Computed values

Compound & Symmetry & Case & Functional & Remark & Result \\
\hline
In$_{4}$PSb$_{3}$ & Pmm2, orthorhombic & - & GGA-PBEsol & - & volume per atom 32.1 Å3/atom \\
BaSb$_{2}$Te$_{4}$ & - & 2D form & r²SCAN & - & CBM depth below vacuum 4.39 eV \\
HfZrV$_{4}$N$_{6}$ & C2/m, monoclinic & - & GGA-PBEsol & - & mean density of states in a window of roughly ±0.4 eV centred on E$_{F}$ 0.567 states/eV per atom \\
Ga$_{4}$BiAs$_{2}$Sb & Pmm2, orthorhombic & - & GGA-PBEsol & - & formation energy -0.13 eV atom⁻¹ \\
BaAlSiH & P3m1 & - & GW (G₀W₀@PBE) & - & computed band-gap energy 1.16 eV \\
ScCu2GaO4 & C2/m & on the lattice of ScCu2InO4 & GGA-PBEsol & - & computed min. direct gap 1.064 eV \\
Al$_{5}$B$_{2}$P$_{7}$ & Imm2, orthorhombic & ε$_{biax}$ = +3% in the (001) plane, all other strains zero & GGA-PBEsol & - & computed min. direct gap 0.861 eV \\
NaSrIn$_{3}$P$_{4}$ & P$\bar{4}$3m, cubic & - & HSE06@PBE & - & computed band-gap energy 0.95 eV \\
wurtzite AlP & - & - & GLLB-SC & - & effective mass of electrons 0.33 m₀ \\
AsTaO$_{4}$ & Cmmm, orthorhombic & - & TPSS & - & computed band-gap energy 1.02 eV \\
TiNiCu & I4mm, tetragonal & +2% axial strain in the [110] direction & PET-OMat-S (machine-learned potential) & - & strain energy 3.786 meV/atom; σ (uniaxial, tension positive) 4.718 GPa \\
Sn & Pm-3m & - & WC & - & mean density of states in a window of roughly ±0.2 eV centred on E$_{F}$ 0.577 states/eV per atom \\
RuNi$_{3}$Si$_{4}$ & Pm, monoclinic & ε$_{biax}$ = +1% in the (001) plane, all other strains zero & CHGNet 0.3.0 (machine-learned potential) & - & strain energy 2.421 meV/atom; average in-plane stress (σ$_{xx}$ + σ$_{yy}$)/2 (tensile > 0) 3.079 GPa \\
KGdCo2O6 & P4/mmm & on the lattice of KScCo2O6 & GGA-PBEsol & - & computed band-gap energy 0.00 eV \\
hexagonal-diamond Ge & - & uniaxial ε_[11$\bar{2}$0] = +2.4%, ε$_{⊥}$ = 0 & PET-OMat-S (machine-learned potential) & - & lowest zone-center optical phonon frequency (negative if imaginary) 47.62 cm⁻¹ \\
Al$_{2}$PAs & P3m1, trigonal & sheared by +2.4% between the [0001] and [1$\bar{1}$00] axes & r²SCAN & - & mean nearest-neighbor separation 2.398 Å; minimum first-shell distance around P 2.382 Å; longest P–neighbour distance in the first coordination sphere 2.405 Å \\
Ag2CuAl & Pmm2 & - & PET-MAD-S 1.6 (machine-learned potential) & - & shear modulus (VRH average) 36.75 GPa; Hill Young's modulus E$_{H}$ 99.02 GPa; isotropic Poisson ratio (VRH) 0.347; speed of sound (longitudinal, polycrystalline) 4.319 km/s; polycrystalline shear wave velocity 2.089 km/s; Debye temperature Θ$_{D}$ from the average sound velocity 282.8 K \\
CaNiCl$_{5}$ & C2/c, monoclinic & - & PET-OMat-S (machine-learned potential) & - & bulk modulus B 27 GPa \\
ZnInAl & P4mm, tetragonal & - & GGA-PBE & - & volume per atom 20.8 Å3/atom \\
VNbO$_{4}$ & Cmmm, orthorhombic & -1.5% axial strain in the [100] direction & GGA-PBEsol & - & mean density of states in a window of roughly ±0.2 eV centred on E$_{F}$ 0.626 states/eV per atom; degree of spin polarisation around E$_{F}$ 84.61 %; maximum atom-resolved spin moment 1.510 Bohr magnetons; strain energy 3.929 meV/atom; σ (uniaxial, tension positive) -6.779 GPa \\
Nb & Im$\bar{3}$m, cubic & - & TPSS & - & mean density of states in a window of roughly ±0.2 eV centred on E$_{F}$ 1.500 states/eV per atom; average Fermi velocity 5.653 10⁵ m/s \\
IrAu & Pm$\bar{3}$m, cubic & - & r²SCAN & - & net spin moment 0.50 μB/atom \\
ScCdInO$_{4}$ & R3m, rhombohedral & under 2.5 GPa & HSE & - & computed band-gap energy 2.75 eV \\
Zn$_{2}$SnGeO$_{6}$ & R3, rhombohedral & +0.8% (10$\bar{1}$0) biaxial strain & GGA-PBEsol & - & lattice constant c 13.69 Å; density ρ 6.586 g cm⁻³; mean nearest-neighbor separation 1.947 Å; minimum first-shell distance around Sn 2.041 Å; longest Sn–neighbour distance in the first coordination sphere 2.138 Å; strain perpendicular to the (10$\bar{1}$0) plane -0.633 % \\
cubic CsPbF3 & Pm-3m & -1% uniaxial strain along [001] & CHGNet 0.3.0+D3(BJ) (machine-learned potential) & - & strain energy 0.701 meV/atom; σ (uniaxial, tension positive) -0.894 GPa \\
BaSr$_{2}$Ti$_{3}$O$_{9}$ & P4/mmm, tetragonal & +3% axial strain in the [110] direction & LDA & - & effective mass of electrons 0.53 m₀ \\
SnSi$_{3}$ & R3m, rhombohedral & - & mBJ & - & computed min. direct gap 0.823 eV \\
Pb$_{2}$ZrTiO$_{6}$ & Pmm2, orthorhombic & initialized in orthorhombic Pmm2 & RPBE & doubtful: it includes the strain energy of another functional's geometry & formation energy -2.20 eV atom⁻¹ \\
Sn2SSe & Pmn21 & at 4 GPa & rVV10 & - & volume per atom 24.8 Å3/atom \\
Ni$_{3}$Pt & Fm$\bar{3}$m, cubic & - & MACE-MPA-0 (machine-learned potential) & - & volume per atom 12.3 Å3/atom \\
CoAg & R$\bar{3}$m, rhombohedral & - & GGA-PBE & - & net spin moment 0.90 μB/atom \\
SrAl$_{2}$ZrO$_{6}$ & R32, rhombohedral & under 8 GPa & HSE06@PBE & - & computed min. direct gap 5.612 eV \\